{"formula": "monoclinic NbInO₄", "case": "(001)-plane biaxial strain: +1%", "xc": "MGGAC", "harmonic mean of the directional hole effective masses [m_0]": 2.015}
{"formula": "p-chloranil (C₆Cl₄O₂)", "case": "(001)-plane biaxial strain: +1.5%", "xc": "r²SCAN+D3(BJ)", "harmonic mean of the directional hole effective masses [m_0]": 2.844}
{"formula": "thortveitite-type In₂Ge₂O₇", "case": "[001], [010] shear strain component = +3%", "xc": "DFT-r2SCAN", "harmonic mean of the directional hole effective masses [m_0]": 1.343, "strain-induced change in total energy [meV/atom]": 2.462, "σ_shear [GPa]": 2.020}
{"formula": "CsIO₃", "sg": "R3m", "xc": "PBEsol+D3(BJ)", "harmonic mean of the directional hole effective masses [m_0]": 0.754}
{"formula": "PtNiO₄", "sg": "P3̄m1", "case": "-3% [0001] uniaxial strain, lateral dimensions fixed", "xc": "TM", "remark": "doubtful: the gap is so narrow that the bands may be inverted", "harmonic mean of the directional hole effective masses [m_0]": 2.254}
{"formula": "AgC6F5", "sg": "Cmcm", "case": "+3.38% shear strain between [001] and [100]", "xc": "GLLB-SC", "harmonic mean of the directional hole effective masses [m_0]": 1.259}
{"formula": "cubic SnO₂", "sg": "Pa3̄", "case": "[110], [001] shear strain component = +2.25%", "xc": "DFT-r2SCAN", "remark": "doubtful", "harmonic mean of the directional hole effective masses [m_0]": 2.212}
{"formula": "alpha-cristobalite GeO₂", "case": "ε_[110] = -0.8%, uniaxial", "xc": "PBEsol+D3(BJ)", "harmonic mean of the directional hole effective masses [m_0]": 2.437, "strain-induced change in total energy [meV/atom]": 0.118, "σ_uniaxial (tensile > 0) [GPa]": -0.160}
{"formula": "RhTeCl", "sg": "C2/m", "case": "+2.4% shear strain between [001] and [010]", "xc": "r²SCAN+rVV10", "harmonic mean of the directional hole effective masses [m_0]": 1.335}
{"formula": "Sc₂GeO₅", "sg": "C2/c", "case": "ε_[010] = +1%, uniaxial", "xc": "WC", "remark": "doubtful", "harmonic mean of the directional hole effective masses [m_0]": 2.646}
{"formula": "AgBiOSe", "sg": "P4/nmm", "xc": "DFT-r2SCAN", "harmonic mean of the directional hole effective masses [m_0]": 0.456}
{"formula": "Hg₂PtPd₂O₈", "sg": "C2/m", "xc": "DFT-r2SCAN", "harmonic mean of the directional hole effective masses [m_0]": 2.988, "median of the energy distribution of optical transitions [eV]": 3.678}